DFT results

| crystal | space group | functional | average Bader charge of Ba [e] | average Bader charge of Rh [e] | average Bader charge of Ga [e] |
|---|---|---|---|---|---|
| monoclinic Ga3Rh2Ba2 | C2/m | r2SCAN | 1.12 | -1.02 | -0.07 |